DFT results

compound & case & theory & remark & result \\
\hline
near-surface O diffusion into the Al-terminated RuAl(100) slab & O_ads → O_sub for the weakest-bound of 4 adatoms per cell (5.6 atoms nm⁻²), minimum-energy sites, subsurface site taken within the first 2.15 Å, coadsorbates staying on the surface & RPBE + harmonic transition-state theory on rescaled rev-vdW-DF2 geometries and vibrations & not checked against measurements; rough, as the saddle is mainly a motion of other atoms; the saddle leads to a state with another adatom moved & log10 of the rate constant in s⁻¹ (200 °C) -21.5; log10 of the rate constant in s⁻¹ (300 °C) -15.6; log10 of the rate constant in s⁻¹ (400 °C) -11.4 \\
a-Si:H with C_H = 10 at.% (simulation cell: H12Si108) & reaction Si-H + HBr → Si-Br + H2 of one molecule with one Si-H bond, at a single 1.49 Å bond chosen to give a low transition state, with the attacked Si bonded to H at 1.49, Si at 2.32, Si at 2.32 and Si at 2.35 Å and the departing H bonded to 1 Si & transition-state theory on r2SCAN+rVV10 & not checked against measurements; a learned potential made the glass; other bonds change too; may be several orders of magnitude too high; the highest of 3 saddles; a higher saddle may lie on the way; no tunnelling or back reaction & log10 of the rate constant in s⁻¹ (once the molecule is beside the bond, 25 °C) 10.3 \\
amorphous CaMgSi2O6 & reaction Si-O + NH3 → Si-NH2 + H-O of one molecule with one Si-O bond, at one 1.68 Å bond picked as typical, with the attacked Si bonded to 4 O, and the leaving O to 2 Si and 1 Mg at angles of 96° and 126° to the bond & transition-state theory on r2SCAN+rVV10 & not checked against measurements; a learned potential made the glass; other bonds change too; may be several orders of magnitude too high; the search is unsure in glasses with a metal; includes the molecule's move from another atom, where it may react more easily; rough, as the saddle's unstable mode wasn't resolved; no tunnelling or back reaction & log10 of the rate constant in s⁻¹ (once the molecule is beside the bond, 25 °C) -1.5 \\
H in-diffusion at the ferromagnetic Co(0001) surface & adsorbed hydrogen at 14.7 atoms/nm² (7 per cell), the least strongly bound atom entering from its preferred surface site to the preferred site 0–2.15 Å deep, co-adsorbates left on the surface, classical over-barrier hopping without tunneling & rev-vdW-DF2 + harmonic transition-state theory & not checked against measurements; the saddle leads to a state with another adatom moved & log10 of the rate constant in s⁻¹ (200 °C) 4.3; log10 of the rate constant in s⁻¹ (300 °C) 5.8; log10 of the rate constant in s⁻¹ (400 °C) 6.9 \\
hydrogen diffusion from below toward the Cu(100) surface & H adlayer of 15.4 atoms nm⁻² (9 per cell), least tightly bound atom moving from its most stable site in the top 2.15 Å back to the most stable site on the surface, others staying on the surface, no tunneling & RPBE + harmonic transition-state theory on rescaled rev-vdW-DF2 geometries and vibrations & not checked against measurements; a host atom moved far off its site; metastable, as a structure with another adatom moved lies lower; rough, as the saddle is mainly a motion of other atoms; the saddle leads to a state with another adatom moved & log10 of the rate constant in s⁻¹ (200 °C) 8.3; log10 of the rate constant in s⁻¹ (300 °C) 9.1; log10 of the rate constant in s⁻¹ (400 °C) 9.7 \\
carbon in-diffusion at the Ni-terminated δ-Ni2Si(100) surface & axis order b < a < c, 1.9 nm⁻² of C, most stable site (depth ≤ 2.15 Å) to most stable site (depth 2.15–4.3 Å) & rev-vdW-DF2 + harmonic transition-state theory & not checked against measurements; the saddle leads to a state with a displaced host atom & log10 of the rate constant in s⁻¹ (200 °C) -4.2; log10 of the rate constant in s⁻¹ (300 °C) -1.2; log10 of the rate constant in s⁻¹ (400 °C) 0.8 \\
amorphous-phase Ta2O5 & reaction Ta-O + HBr → Ta-Br + H-O of one molecule with one Ta-O bond, for one 2.01 Å Ta–O bond chosen for its low-energy transition state, attacked Ta coordinated by 5 O, leaving O by 3 Ta, Ta–O–Ta angles 100° and 141° to that bond & transition-state theory on r2SCAN+rVV10 & not checked against measurements; a learned potential made the glass; may be several orders of magnitude too high; the search is unsure in glasses with a metal; the attacked bond doesn't fully break; no tunnelling or back reaction & log10 of the rate constant in s⁻¹ (once the molecule is beside the bond, 25 °C) 8.2; log10 of the rate per bond in s⁻¹ (in equilibrium with the gas at 1 bar, 25 °C) -5.6 \\
inward hopping of B atoms at the Ti5Si3(0001) surface with Si/Ti termination & 2.1 B nm⁻², initial state: lowest-energy site ≤ 2.15 Å deep, final state: lowest-energy site 2.15–4.3 Å deep & BEEF-vdW + harmonic transition-state theory on rescaled rev-vdW-DF2 geometries and vibrations & not checked against measurements & log10 of the rate constant in s⁻¹ (200 °C) -23.2; log10 of the rate constant in s⁻¹ (300 °C) -16.8; log10 of the rate constant in s⁻¹ (400 °C) -12.4 \\
the gas-phase reaction Al(N(CH3)2)2(Me-amd) → AlH(N(CH3)2)(Me-amd) + CH3NCH2 & Me-amd: N,N'-dimethylacetamidinate & transition-state theory on PBE0-D3(BJ) with Lindemann falloff & the same calculation in ωB97M-V missed its lab check on main-group rates & log10 of the rate constant in s⁻¹ (300 °C, in 100 Pa of N2) -5.9 \\
inward diffusion of H at the W(100) surface & 1.2 H atoms/nm², from its most stable site up to 2.15 Å deep to that 2.15 to 4.3 Å deep, no tunneling & r2SCAN+rVV10 + harmonic transition-state theory on rescaled rev-vdW-DF2 geometries and vibrations & the same calculation in rev-vdW-DF2 missed its lab check & log10 of the rate constant in s⁻¹ (200 °C) 8.5; log10 of the rate constant in s⁻¹ (300 °C) 9.3; log10 of the rate constant in s⁻¹ (400 °C) 9.9 \\
inward diffusion of O at the stepped Rh(211) surface & the most weakly bound atom of an adsorbed layer of 9.9 O atoms/nm² (7 per cell), with the others left on the surface, from its most stable site on the surface to that up to 2.15 Å deep & RPBE + harmonic transition-state theory on rescaled rev-vdW-DF2 geometries and vibrations & not checked against measurements; rough, as the saddle is mainly a motion of other atoms; the saddle leads to a state with another adatom moved & log10 of the rate constant in s⁻¹ (200 °C) -1.8; log10 of the rate constant in s⁻¹ (300 °C) 0.8; log10 of the rate constant in s⁻¹ (400 °C) 2.7 \\
amorphous ZnSnO3 & reaction Zn-O + H2O → Zn-OH + H-O of one molecule with one Zn-O bond, at one 1.99 Å bond picked as typical, with the attacked Zn bonded to 4 O, and the leaving O to 4 Zn at angles of 90°, 109° and 113° to the bond & transition-state theory on r2SCAN+rVV10 & not checked against measurements; a learned potential made the glass; other bonds change too; the search is unsure in glasses with a metal; includes the molecule's move from another atom, where it may react more easily; rough, as the saddle's unstable mode wasn't resolved; no tunnelling or back reaction & log10 of the rate constant in s⁻¹ (once the molecule is beside the bond, 400 °C) -1.8; log10 of the rate constant in s⁻¹ (once the molecule is beside the bond, 900 °C) 4.5 \\
amorphous-phase GeSe2 & reaction Ge-Se + HCl → Ge-Cl + H-Se of one molecule with one Ge-Se bond, one representative site, d(Ge–Se) = 2.38 Å, ∠Ge–Se–Ge = 80°, attacked Ge bound to 4 Se, leaving Se to 2 Ge & transition-state theory on r2SCAN+rVV10 & not checked against measurements; a learned potential made the glass; may be several orders of magnitude too high; the highest of 2 saddles; no tunnelling or back reaction & log10 of the rate constant in s⁻¹ (once the molecule is beside the bond, 25 °C) -8.1; log10 of the rate per bond in s⁻¹ (in equilibrium with the gas at 1 bar, 25 °C) -8.3 \\
near-surface F diffusion into the Al-terminated Al3Ti(110) slab & 1.4 F nm⁻², initial state: lowest-energy site ≤ 2.15 Å deep, final state: lowest-energy site 2.15–5 Å deep & RPBE + harmonic transition-state theory on rescaled rev-vdW-DF2 geometries and vibrations & not checked against measurements & log10 of the rate constant in s⁻¹ (200 °C) 9.5; log10 of the rate constant in s⁻¹ (300 °C) 10.0; log10 of the rate constant in s⁻¹ (400 °C) 10.4 \\
inward hopping of Cl atoms at the Al3Sc(111) surface with Al/Sc termination & areal density 1.1 Cl nm⁻², inward hop from the lowest-energy on-surface site to the lowest-energy site between 2.15 and 4.3 Å deep & RPBE + harmonic transition-state theory on rescaled rev-vdW-DF2 geometries and vibrations & not checked against measurements; the saddle leads to a state with a displaced host atom & log10 of the rate constant in s⁻¹ (200 °C) -43.8; log10 of the rate constant in s⁻¹ (300 °C) -34.1; log10 of the rate constant in s⁻¹ (400 °C) -27.3 \\
borophosphosilicate glass with three B and two P to 14 Si (modelled as Si28B6P4O75) & reaction Si-O + HBr → Si-Br + H-O of one molecule with one Si-O bond, at one 1.61 Å bond picked as typical, with the attacked Si bonded to 4 O, and the leaving O to 2 Si at an angle of 150° to the bond & transition-state theory on r2SCAN+rVV10 & not checked against measurements; the glass is a bond-switching model; may be several orders of magnitude too high; rough, as the saddle's unstable mode wasn't resolved; no tunnelling or back reaction & log10 of the rate constant in s⁻¹ (once the molecule is beside the bond, 25 °C) -24.8; log10 of the rate per bond in s⁻¹ (in equilibrium with the gas at 1 bar, 25 °C) -26.3 \\
nitrogen diffusion from below toward the Mo(111) surface & 3 N* per cell, areal density 5.8 nm⁻², weakest-binding N emerging from its minimum-energy site ≤ 2.15 Å deep to its minimum-energy surface site, other N* staying adsorbed & RPBE + harmonic transition-state theory on rescaled rev-vdW-DF2 geometries and vibrations & not checked against measurements & log10 of the rate constant in s⁻¹ (200 °C) -1.4; log10 of the rate constant in s⁻¹ (300 °C) 1.2; log10 of the rate constant in s⁻¹ (400 °C) 2.9 \\
migration of atomic nitrogen into the Ru(10-15) stepped surface & 1.0 × 10¹⁴ N atoms/cm², from the preferred adsorption site to the preferred site up to 2.15 Å below the surface & RPBE + harmonic transition-state theory on rescaled rev-vdW-DF2 geometries and vibrations & the same calculation in rev-vdW-DF2 missed its lab check & log10 of the rate constant in s⁻¹ (200 °C) -5.1; log10 of the rate constant in s⁻¹ (300 °C) -2.0; log10 of the rate constant in s⁻¹ (400 °C) 0.3 \\
amorphous SiOₓ with x = 1.75 (modelled as Si40O70) & reaction Si-Si + NH3 → Si-NH2 + H-Si of one molecule with one Si-Si bond, at one 2.37 Å bond picked for a low transition state, with the attacked Si bonded to 3 O and 1 Si, and the leaving Si to 3 O and 1 Si at angles of 107°, 110° and 112° to the bond & transition-state theory on r2SCAN+rVV10 & not checked against measurements; the glass is a bond-switching model; may be several orders of magnitude too high; no tunnelling or back reaction & log10 of the rate constant in s⁻¹ (once the molecule is beside the bond, 25 °C) -20.2; log10 of the rate per bond in s⁻¹ (in equilibrium with the gas at 1 bar, 25 °C) -20.2 \\
outward diffusion of O at the Pd(111) surface & the most weakly bound atom of an adsorbed layer of 5.0 O atoms/nm² (3 per cell), with the others left on the surface, from its most stable site up to 2.15 Å deep to that on the surface & rev-vdW-DF2 + harmonic transition-state theory & not checked against measurements & log10 of the rate constant in s⁻¹ (200 °C) 11.5; log10 of the rate constant in s⁻¹ (300 °C) 11.7; log10 of the rate constant in s⁻¹ (400 °C) 11.9 \\
porous organosilicate glass (SiCOH) with a CH3:Si ratio of 2:3 (Si27C18O45H54 model) & reaction Si-CH3 + CH3OH → Si-OCH3 + CH4 of one molecule with one Si-CH3 bond, scission of a representative 1.84 Å bond, with 3 O and 1 C around the attacked silicon and 3 H and 1 Si around the leaving carbon, whose other bonds lie 111°, 111° and 111° from it & transition-state theory on r2SCAN+rVV10 & not checked against measurements; the glass is a bond-switching model; may be several orders of magnitude too high; no tunnelling or back reaction & log10 of the rate constant in s⁻¹ (once the molecule is beside the bond, 25 °C) -22.2; log10 of the rate per bond in s⁻¹ (in equilibrium with the gas at 1 bar, 25 °C) -22.7 \\
amorphous-phase Si4O5N2 & reaction Si-N + H2 → Si-H + H-N of one molecule with one Si-N bond, for one typical Si–N bond of length 1.73 Å, Si bound to 2 O and 2 N, departing N bound to 3 Si, Si–N–Si angles of 131° and 131° to this bond & transition-state theory on r2SCAN+rVV10 & not checked against measurements; a learned potential made the glass; may be several orders of magnitude too high; rough, as the saddle's unstable mode wasn't resolved; the attacked bond doesn't fully break; a higher saddle may lie on the way; no tunnelling or back reaction & log10 of the rate constant in s⁻¹ (once the molecule is beside the bond, 25 °C) -35.2; log10 of the rate per bond in s⁻¹ (in equilibrium with the gas at 1 bar, 25 °C) -38.5 \\
O in-diffusion at hexagonal MoSi2(10-11) with Si termination & 1.4 × 10¹⁴ O atoms/cm², from the preferred adsorption site to the preferred site up to 2.15 Å below the surface & r2SCAN+rVV10 + harmonic transition-state theory on rescaled rev-vdW-DF2 geometries and vibrations & not checked against measurements; the saddle leads to a state with a displaced host atom & log10 of the rate constant in s⁻¹ (200 °C) -14.6; log10 of the rate constant in s⁻¹ (300 °C) -9.7; log10 of the rate constant in s⁻¹ (400 °C) -6.3 \\
near-surface F diffusion into the Si-terminated Mo3Si(110) slab & F_ads → F_sub for the weakest-bound of 7 adatoms per cell (10.3 atoms nm⁻²), minimum-energy sites, subsurface site taken within the first 2.15 Å, coadsorbates staying on the surface & BEEF-vdW + harmonic transition-state theory on rescaled rev-vdW-DF2 geometries and vibrations & not checked against measurements; metastable, as a structure with another adatom moved lies lower; the saddle leads to a state with another adatom moved & log10 of the rate constant in s⁻¹ (200 °C) -42.3; log10 of the rate constant in s⁻¹ (300 °C) -32.7; log10 of the rate constant in s⁻¹ (400 °C) -26.0 \\